tetragonal Fr2WOCl5 [I4mm]; GGA-PBEsol; incompressibility: 11 GPa
orthorhombic Ga3AlP2Sb2 [Amm2]; GGA-PBEsol; incompressibility: 66 GPa